Computed values

r2SCAN+D3(BJ) predicts that an isolated sheet of monoclinic Au3TlO6 (C2/m) (2 layers) has an electron affinity of 5.12 eV.

SevenNet-0 (machine-learned potential) gives SrCaAl2O5 (Cm) a volume of 12.3 Å³ per atom.

HSE06 hybrid DFT predicts that Os5Ru4As6 (R3) has a theoretical band gap of 0.00 eV.

DFT (PBEsol) gives cubic AlCuRhHf (F-43m) a density of states within about 0.4 eV of the Fermi level of 0.567 states/eV per atom.

r2SCAN-L predicts that rhodium-site nickel (NiRh) in cubic PtRhGe (F-43m) (1 in 8) (remark: doubtful: it includes the strain energy of another functional's geometry) has a substitution energy of 0.46 eV.

HSE06 hybrid DFT gives an isolated sheet of monoclinic TlCaI3 (P21/m) (3 layers) a theoretical band gap of 3.99 eV.

HISS predicts that the (1 0 0) surface of tetragonal AlIn2Zr (I4/mmm) (6.2 Å film) has a theoretical band gap of 0.00 eV.

HSE06 hybrid DFT predicts that antimony-site germanium (GeSb) in cubic Cu3La3Sb4 (I-43d) (6.25% Ge) has a theoretical gap between filled and empty levels of 0.000 eV.

DFT (PBEsol) gives the (11-20) surface of trigonal Zn4Pd2Pt3 (P-3m1) (8.5 Å film) a surface energy of 1.57 J/m².

HSE06 hybrid DFT gives a (010) film of Ti4Fe2As3 (about 11 Å thick ({10-10} on the underlying hexagonal axes), with Zr for the outermost Ti) a theoretical band gap of 0.00 eV.

DFT (PBEsol) predicts that the (1 1 1) surface of cubic Rh3Cr (Pm-3m) (4.3 Å film) has a surface energy of 2.50 J/m².

PET-OMat-S (machine-learned potential) predicts that orthorhombic Al4AgNiCo2 (Cmmm) has a volume of 12.9 Å³ per atom.

DFT (PBEsol) predicts that tetragonal B4P3As (I-42m) (remark: doubtful: it relaxed to a cell whose proportions differ from the given one's by over 8%) has a hole mass (harmonic mean over directions) of 0.276 m_e.

SevenNet-l3i5 (machine-learned potential) gives tetragonal Ni2ScGe2 (I4/mmm) an energy of formation of -0.60 eV per atom.

r2SCAN+SOC gives the (010) surface of Hf2MoPtSi2 (Pmc21) (15.4 Å film) a density of states within about 0.2 eV of the Fermi level of 0.701 states/eV per atom.

DFT (PBEsol) predicts that magnesium-site antimony (SbMg) in wurtzite-derived Mg2PN3 (1 in 16) has a net spin moment of the cell of 1 μB and a largest spin moment on one atom of 0.180 μB.

DFT (PBEsol) predicts that Mn2ZrGe2 (I4/mmm) has an energy of formation of -0.44 eV per atom.

DFT (PBEsol) predicts that a thin (100)-oriented layer of Rh2FeGe (about 8 Å thick (on the ordered crystal's own axes), with Mn for the outermost Fe) has a mean distance to the nearest neighbour of 2.549 Å, a height between the outermost atoms of 6.158 Å and a distance from a replaced site to the nearest atom of the rest of the film of 2.691 Å.

DFT (PBEsol) predicts that trigonal Co7Fe5 (P3m1) (remark: doubtful) has a lattice constant a of 2.445 Å and a lattice constant c of 23.86 Å.

r2SCAN meta-GGA predicts that Zr substituting for In in InN (F-43m) (12.5% Zr) has a lattice constant a of 5.017 Å, a mean distance from the doped site to its 4 nearest neighbours of 2.094 Å and a change in volume per atom of 1.058 %.

DFT (PBEsol) gives CoNi2 (Immm) a volume of 10.4 Å³ per atom.

vdW-DF-C09 gives the (1 0 1) surface of tetragonal MnK2Cl4Br2 (I4/mmm) (22.6 Å film) (remark: doubtful: it includes the strain energy of another functional's geometry) a surface energy of 0.25 J/m².

r2SCAN+rVV10 predicts that triclinic Ge7SbSSe6Te (P1) (far pair) has a shortest distance between the two Sb atoms of 5.236 Å.

mTASK predicts that the (110) surface of CdSn4Te5 (I4) (13.9 Å film) has an ionization potential of 4.00 eV.

DFT-LDA predicts that arsenic-site antimony (SbAs) in orthorhombic Ga4NPAs2 (Amm2) (1 in 8) (remark: doubtful: it includes the strain energy of another functional's geometry) has a substitution energy of 0.92 eV.

DFT-LDA gives sulfur-site phosphorus (PS) in a sheet of zirconium disulfide (ZrS2) (1 in 24) a work function of 6.66 eV.

HSE06+SOC gives orthorhombic Ba4SeTe3 (Pmmm) a theoretical widest gap near the Fermi level of 2.102 eV and a theoretical gap between filled and empty levels of 2.102 eV.

rVV10 gives selenium-site cadmium (CdSe) (site 1 of 2) in beta-selenium dioxide (1 in 16) a substitution energy of 0.11 eV.

HISS predicts that the (110) surface of CaScAuTe3 (P21/m) (10.9 Å film) has a theoretical band gap of 1.61 eV.

r2SCAN+SOC gives In substituting for Ga in YScCu2Ga2 (P-3m1) (1 in 12) a density of states within about 0.4 eV of the Fermi level of 0.470 states/eV per atom.

HISS predicts that the (1 1 0) surface of tetragonal Fe3Ta2La (P4/mmm) (6.4 Å film) has a theoretical band gap of 0.00 eV.

As measured, undoped CuSbS2 (Pnma) has a band gap of 1.5 eV. HSE06 hybrid DFT predicts that sulfur-site silicon (SiS) (3-fold site) in chalcostibite copper antimony disulfide (1 in 16) has a theoretical widest gap near the Fermi level of 0.591 eV and a theoretical gap between filled and empty levels of 0.023 eV.